Computed values

MoN (#62), aluminum diffusion by exchange with a vacancy, Mo-site substitution plus Mo vacancy, b < c < a cell convention; optB86b-vdW on r²SCAN geometries (remark: not checked against measurements; the perfect host can distort, which makes this less sure; a structure wasn't relaxed in its final electronic state); solute-vacancy binding energy (positive if they attract): 0.43 eV